First-principles data

[r²SCAN] monoclinic HfO2 [P21/c], interstitial O, net spin 0 μB at charge 0 and 1 μB at charge -1 (remark: a lower electronic state was found; one charge is never the lowest (negative U); from an extrapolated curve; such values missed their lab check): lattice relaxation energy in charge state -1, starting from the relaxed structure of charge state 0 = 3.34 eV